Computed values

At the r²SCAN+rVV10 level, (0001)-oriented wurtzite Al₀.₆₇Sc₀.₃₃N between shorted (110)-oriented tungsten electrodes (8 cation planes thick, ordered alloy with zigzag chains of the rarer cation, bcc W strained to fit the film, abrupt single-domain model, with 2/3 N added for each outermost cation at its top interface, polarized away from the top interface, planes counted from the interface that the polarization points away from) (remark: not checked against measurements; an electrode reconstructed) shows an out-of-plane polar cation-anion offset in cation plane 7 of 0.49 Å and an out-of-plane polar cation-anion offset in cation plane 8 of 0.52 Å.